HSE12 predicts that a (001) film of MnBiSe2Br (about 13 Å thick, with As for the outermost Bi) has a net magnetic moment of 1.00 μB per atom.
DFT-LDA predicts that the (010) surface of Co2Hf3Ge4 (C2/m) (7.9 Å film) has a net magnetic moment of 0.09 μB per atom.
AM05 gives Ti3Au5 (P4/mmm) a net magnetic moment of 0.00 μB per atom.
DFT (PBEsol) predicts that manganese iron germanide (Mn6Fe5Ge) (Cmmm) has a net magnetic moment of 1.41 μB per atom.
DFT (PBEsol) gives the (100) face of Co-Pt-Ni compound Co2Pt2Ni3 (C2/m) (8.0 Å slab) a net magnetic moment of 0.96 μB per atom.
r²SCAN+rVV10 predicts that the Co2Na3O6Sb (010) surface (C2/m) (9.1 Å slab) has a net magnetic moment of 0.50 μB per atom.
HSEsol gives the (110) surface of Fe3Pd5 (P4/mmm) (9.6 Å film) a net magnetic moment of 1.45 μB per atom.
MS1 predicts that a thin film exposing the (100) face of Ca-Sc-Ta-Ir compound CaScTaIr2 (approx. thickness 9 Å, Rh instead of the outermost Ir) has a net magnetic moment of 0.08 μB per atom.
DFT (PBEsol) predicts that the (100) surface of Co3PtPd2 (C2/m) (5.5 Å film) has a net magnetic moment of 1.12 μB per atom.
r2SCAN meta-GGA predicts that a (110) film of MgMnRhPt (about 9 Å thick, with Li for the outermost Mg) has a net magnetic moment of 1.27 μB per atom.
HSE06 hybrid DFT gives the Ag2Ba2CoO2Se2 (100) surface (I4/mmm) (6.0 Å slab) a net magnetic moment of 0.33 μB per atom.
HSE06 hybrid DFT gives the (110) surface of K2MnHgCl6 (P-1) (14.4 Å film) (remark: not the ground state) a net magnetic moment of 0.50 μB per atom.
DFT (PBEsol) gives the (101) face of Co-Pt-Ni-Al compound Co2PtNi2Al5 (P4/mmm) (5.5 Å slab) a net magnetic moment of 0.16 μB per atom.
AM05 gives the (100) face of Co-Cu compound Co5Cu2 (Immm) (6.2 Å slab) a net magnetic moment of 1.24 μB per atom.
HSE12 gives the (001) face of PuSb (plutonium antimonide) (Fm-3m) (12.3 Å slab) a net magnetic moment of 2.50 μB per atom.
r2SCAN meta-GGA predicts that the BaMnP2Se8 (11-20) surface (P-3) (9.1 Å slab) has a net magnetic moment of 0.25 μB per atom.